PBEsol run on In2GaAlP4 (P1), Cm order with 46% unlike pairs finished: volume per atom = 23 Å³/atom